Simulation summary

Within HSE06, V_O near the interface of SiO2 on Si0.5Ge0.5(001), Si0.5Ge0.5 lattice-matched in plane to Si (layer: amorphous SiO2, distance from interface 1: 1.8 Å, bonded atoms: 2 Si) (remark: one site in one model; shallow levels aren't counted) is found to have a defect charge q stable over the whole Si0.5Ge0.5 bandgap of 0.00 e.